DFT results

Compound; Space group; System; Method; Result
LaPtGe3; I4mm; +1.5% uniaxial strain along [001]; HSE12s; volume 20.2 Å³ per atom
B1 yttrium mononitride; -; (001) plane strained biaxially by +1.5%; vdW-DF; lowest optical phonon at the zone centre (negative if imaginary) 144.6 cm⁻¹
Ag4TeSe; P4mm, no. 99; -; LDA; volume 23.0 Å³ per atom
Ca2RuRhGe2; P-4m2, no. 115; -; PBEsol; resistivity at 300 K 43.4 μΩ cm